Calculated properties

## β-Si3N4(0001) with 6.0 Cl and 6.0 NH per nm², recoil ejection of SiCl from the surface, kick along the outward normal to the group SiCl as a whole, which has 3 Si-N bonds to the surface and whose Si lies 1.80 Å below the highest atom, 1.50 nm² cell at 0 K
r²SCAN+rVV10 on r²SCAN geometries results
remark: not checked against measurements
frozen-atom removal energy (to take neutral SiCl far away with every atom frozen): 13.00 eV

## hydroxylated monoclinic ZrO2(001), with 7.5 bridging OH per nm², etch step *Zr + *OH + HI(g) → *Zr-I + H2O(g) (HI turning OH into H2O), 1.07 nm² cell
rev-vdW-DF2//r²SCAN+rVV10 results
remark: not checked against measurements
adsorption energy before reaction (negative if bound): -0.41 eV
reaction energy (from the separated reactants to the separated products): 0.15 eV
reaction energy (from the separated reactants to the adsorbed products, before desorption): -0.89 eV
desorption energy of the gaseous product: 1.04 eV

## Co [Fm$\bar{3}$m, cubic], atomic hydrogen adsorbed on the (111) surface, non-reconstructed (332) vicinal, 11.3 Å terraces separated by close-packed type-B steps with triangular microfacets, H occupying fcc step sites 7.3 Å apart along the step, each binding 2 Co on the step edge and 1 in the terrace
r²SCAN+rVV10 on rescaled PBEsol geometries results
magnetic moment of H: 0.0 μB

## the reaction AlH(CH3)2I* + Cu* → Al(CH3)2I* + CuH* on Al/Cu-terminated η2-CuAl(001) (axes b < c < a)
optB88-vdW//rev-vdW-DF2 results
remark: the same calculation in rev-vdW-DF2 missed its lab check; the saddle is only one stage's, and another may be higher; the barrier may be too low, as DFT didn't follow the whole path; DFT didn't follow the whole path
activation barrier from the separately adsorbed reactants: 0.35 eV

## fifth transition state in the aqueous cleavage of the Si-N bond of Si(NH2)F2-N(SiH3)2 (a cluster model of silicon nitride) by water (helped by NH3), 3 further explicit waters, etchant at 1 mol/L, associative path; at this point: H transfer
ωB97M-V/SMD//B3LYP-D4 results
Si-N Wiberg bond order (bond to the leaving group): 0.59
intrinsic atomic orbital charge on the central Si: 1.84 e
intrinsic atomic orbital charge on the leaving N: -1.32 e

## monoclinic HfO$_{2}$ [P2$_{1}$/c, monoclinic], Ti$_{\mathrm{Hf}}$-Zr$_{\mathrm{Hf}}$, charge -2, spin 1, about C1 symmetry, nucleus: O with 1 Zr at 1.96 Å, 1 Hf at 2.05 Å and 1 Ti at 2.14 Å, 2.14 Å from the atom with the most spin
DD-PBE0 on HSE06 geometries results
isotropic ¹⁷O hyperfine coupling a: 3.41 MHz
axial ¹⁷O hyperfine coupling b (A∥ = a + 2b): 0.26 MHz
quadrupole coupling eQVzz/h of ¹⁷O: -0.49 MHz
net spin on the atom (in its Voronoi cell): 0.041 electrons

## HfZrO4 [Pc], La on Hf's site next to Mg on Hf's site, polar orthorhombic phase, Hf and Zr in alternate (001) planes, charge 0, spin 1/2, about C1 symmetry, nucleus: Zr with 7 O at 2.04 to 2.30 Å, 2.1 Å from the atom with the most spin
PBEsol on HSE06 geometries results
remark: a lower, rearranged state exists; the isotropic part is numerically unsure by about 3 MHz; the isotropic part lacks core polarization
isotropic ⁹¹Zr hyperfine coupling a: 7.42 MHz

## clean (0001) surface of hexagonal La$_{2}$O$_{3}$, S atom (in F4S; bonded to 4 F) of reacted SF6 (split into F4S (on La) and 2 × F (on La)), adsorbed at an areal density of 0.83/nm²
r²SCAN ΔSCF on r²SCAN+rVV10 geometries results
remark: not checked against measurements; other products may be lower
initial-state part of the S 2p3/2 shift (relative to S bonded to 6 F in gaseous SF6): -3.63 eV

## HCOOH(a) → HCO(a) + OH(a) on Ir(111) precovered with 3.9 × 10¹⁴ CO/cm², 1.03 nm² surface supercell
r²SCAN+rVV10//rev-vdW-DF2 results
remark: the same calculation in rev-vdW-DF2 missed its lab check on clean surfaces' barriers
activation barrier from the adsorbed reactant: 0.38 eV
reverse activation barrier from the separately adsorbed products: 0.21 eV
energy of the transition state less that on the clean surface, both relative to the gas: 0.09 eV

## SiC [P63mc], interstitial He at the Si core of the basal 30° Shockley partial, 4H polytype, Burgers vector 1/3⟨1-100⟩, line along ⟨11-20⟩, glide plane (0001), core structure: glide set, with its core atoms paired along the line, one defect per 12.3 Å of line
HSE06 on r²SCAN geometries results
remark: the same calculation in r2SCAN missed its lab check in Si
binding energy to the dislocation (positive if they attract, Fermi level 0.72 eV above the valence band): 0.61 eV
binding energy to the dislocation (positive if they attract, Fermi level 2.96 eV above the valence band): 0.61 eV

## glassy SiO_x at x = 1.75 (Si$_{40}$O$_{70}$ structural model), reaction Si-Si + HCl → Si-Cl + H-Si of one molecule with one Si-Si bond, single reaction site chosen for low E$_{TS}$, 2.35 Å bond, first shell of attacked Si: 3 O and 1 Si, of leaving Si: 3 O and 1 Si, θ at the leaving atom = 102°, 103° and 132° relative to the bond
transition-state theory on r²SCAN+rVV10 results
remark: not checked against measurements; the glass is a bond-switching model; the highest of 2 saddles; no tunnelling or back reaction
log10 of the prefactor in s⁻¹ (including the zero-point term, 900 °C): 12.6

## the transition state of the gas-phase protolysis WO2Cl2 + H2O2 → WO2(OOH)Cl + HCl, singlet path
ωB97X-D3(BJ) results
magnitude of the imaginary frequency: 708 cm-1
total Hirshfeld charge on the first reactant's atoms: -0.14 e